{"formula": "InAs on Ga2AsSb (ε = +0.5%) with cation-first stacking", "xc": "r²SCAN", "remark": "positive if it keeps its carrier in the second material", "valence band offset [eV]": 0.286, "CB offset [eV]": -0.313}
{"formula": "PaAu2Pb", "sg": "Fm-3m", "xc": "DFT (r2SCAN)", "net magnetization [Bohr magnetons per atom]": 0.0}
{"formula": "BaRh2", "sg": "Fd-3m", "case": "(111) surface, another cut", "xc": "DFT-PBE", "E_surf [J/m²]": 0.8}
{"formula": "BaGaSn", "sg": "P6_3/mmc", "case": "(0001) facet", "xc": "r²SCAN+rVV10", "E_surf [J/m²]": 0.9}
{"formula": "Li2SeO3", "sg": "C2/m", "case": "(001) facet", "xc": "DD-RSH-CAM, with the vacuum from r²SCAN+rVV10", "DD-RSH-CAM electron affinity [eV]": 0.32, "ionisation energy of the most stable surface (DD-RSH-CAM) [eV]": 8.01}
{"formula": "Li2ZnCl4", "sg": "I-42m", "xc": "DFT (r2SCAN)", "computed lowest direct bandgap [eV]": 5.56}
{"formula": "Zn3(BO3)(PO4)", "sg": "Cm", "xc": "DFT-PBEsol", "volumetric mass density [g/cc]": 4.42, "experiment": "density 4.442 g/cm³ (monoclinic, calculated from X-ray cell)"}
{"formula": "Th2O2TeS", "sg": "P4mm", "case": "spin-restricted", "xc": "DFT (r2SCAN)", "volumetric mass density [g/cc]": 8.77, "cohesive energy [eV atom⁻¹]": 6.89}
{"formula": "SrLaNi2N2", "sg": "P-4m2", "case": "(001) facet", "xc": "DFT (r2SCAN)", "E_surf [J/m²]": 1.1}
{"formula": "Ba2Ru", "sg": "Fm-3m", "case": "(111) surface", "xc": "DFT-PBE", "E_surf [J/m²]": 0.3}
{"formula": "ZrOF", "sg": "P21/c", "xc": "hybrid DFT (HSE06)", "computed lowest direct bandgap [eV]": 0.76}
{"formula": "carbon", "sg": "Fd-3m", "xc": "G₀W₀@r²SCAN", "computed E_g^QP (G₀W₀) [eV]": 5.76, "experiment": "band gap 5.47 eV (diamond, 300 K)"}
{"formula": "K3Cd2F7", "sg": "Cmc2_1", "xc": "r²SCAN+rVV10", "V/N [Å³/atom]": 17}
{"formula": "AsTeI", "sg": "P3m1", "xc": "vdW-DF3-opt2", "V/N [Å³/atom]": 31}
{"formula": "cubic perovskite cesium lead fluoride", "xc": "PET-MAD corrected by r²SCAN, by classical dynamics", "remark": "an upper limit", "log₁₀ D*_F (800 K, perfect crystal, MD with DFT-corrected potential, value or upper limit) [cm²/s]": -7.06, "log σ_ion (or upper bound) for F in the ideal lattice at T = 800 K [log₁₀ of S/cm]": -2.18}
{"formula": "Nb2Mo2O11", "sg": "C2/m", "xc": "hybrid DFT (HSE06)", "computed bandgap energy [eV]": 3.2}
{"formula": "rock-salt magnesium oxide", "xc": "DFT (r2SCAN)", "formation enthalpy [eV atom⁻¹]": -3.0, "experiment": "formation enthalpy -601 kJ/mol (298 K)"}
{"formula": "scandium oxyfluoride", "sg": "Pca2_1", "xc": "DFT (r2SCAN)", "formation enthalpy [eV atom⁻¹]": -4.1}
{"formula": "PbBrCl3", "sg": "I4mm", "xc": "rev-vdW-DF2", "V/N [Å³/atom]": 29}
{"formula": "half-Heusler NbIrGe", "sg": "F-43m", "xc": "DFT (r2SCAN)", "volumetric mass density [g/cc]": 11.08, "cohesive energy [eV atom⁻¹]": 6.54}
{"formula": "TmZrSb", "sg": "I4/mmm", "xc": "DFT (r2SCAN)", "formation enthalpy [eV atom⁻¹]": -0.9}
{"formula": "Mn4Al11", "sg": "P-1", "xc": "DFT (r2SCAN)", "volumetric mass density [g/cc]": 4.02, "E_hull (compound itself excluded from the hull) [meV per atom]": 9, "cohesive energy [eV atom⁻¹]": 3.72, "DOS at the Fermi level [per eV per atom]": 0.30}
{"formula": "GaAs, doped with 10^19.3 cm⁻³ Zn, grown at 875 °C with anion share 0.5", "xc": "r²SCAN", "log₁₀ of the hole density in cm⁻³": 19.30, "thermal ionisation energy of the acceptor [eV]": 0.0222, "log10(compensating charge concentration [cm^-3])": 13.22, "dopant supersaturation [eV]": -0.718}
{"formula": "HgAl2S4", "sg": "I-4", "xc": "DFT (r2SCAN)", "formation enthalpy [eV atom⁻¹]": -1.0}
{"formula": "Ho3NiBi3", "sg": "I-4m2", "case": "(001) surface", "xc": "RPBE", "C adsorption energy (RPBE) [eV]": 4.00, "RPBE-calculated adsorption energy E_ads for CH3 [eV]": 1.21, "RPBE adsorption energy difference ΔE_C − ΔE_CH3 [eV]": 2.79}
{"formula": "MnP-type vanadium arsenide", "case": "spin-restricted", "xc": "DFT (r2SCAN)", "V/N [Å³/atom]": 15}
{"formula": "LuCuGa3", "sg": "I4mm", "case": "H interstitial", "xc": "DFT (r2SCAN)", "single-atom hydrogen binding energy in the host [eV]": -0.70, "effective volume of one added hydrogen atom [Å^3]": 3.8, "total magnetic moment of the cell with one extra H atom relative to the pristine cell [μB]": 0.00}
{"formula": "ThV2Si2", "sg": "I4/mmm", "case": "(001) facet", "xc": "DFT (r2SCAN)", "E_surf [J/m²]": 2.0}
{"formula": "Pt6P", "sg": "P4/mmm", "case": "(112) surface", "xc": "DFT (r2SCAN)", "E_surf [J/m²]": 1.4}
{"formula": "ScAgPb", "sg": "P6_3mc", "case": "(10-12) facet", "xc": "DFT (r2SCAN)", "remark": "on the Ag side of (10−12), nearest to Ag and Sc", "adsorption energy ΔE_ads of CH4 dissociated into neighboring fragments, calculated with r2SCAN [eV]": -0.06}
{"formula": "LaRuSi", "sg": "P4/nmm", "xc": "DFT (r2SCAN)", "volumetric mass density [g/cc]": 6.88, "E_hull (compound itself excluded from the hull) [meV per atom]": -39, "DOS at the Fermi level [per eV per atom]": 0.72}
{"formula": "InPS4", "sg": "I-4", "case": "(100) surface", "xc": "r²SCAN+rVV10", "E_surf [J/m²]": 0.5}